Calculated properties

At the LDA level, P4 Rb4 Ti1 Zr1 [#23] shows a m_e* of 1.35 m0.